compound	symmetry	system	theory	remark	highest-frequency Γ mode without LO–TO splitting [1/cm]
ordered Cs<sub>0.25</sub>Rb<sub>0.5</sub>K<sub>0.25</sub>H	Cmmm, No. 65	-	DFT (PBEsol)	without LO-TO splitting	731
ordered AlP<sub>0.5</sub>As<sub>0.5</sub>	P3m1, No. 156	-2.4% isotropic strain within the (0001) plane	GFN1-xTB (tight binding)	without LO-TO splitting	416
ordered In<sub>0.75</sub>Ga<sub>0.25</sub>Sb	P-4m2, No. 115	-	vdW-DF2	without LO-TO splitting	172
intermetallic Ba<sub>2</sub>CuAu	P6<sub>3</sub>/mmc, No. 194	under uniaxial strain of +0.75% in the [1-100] direction	DFT (PBEsol)	without LO-TO splitting	147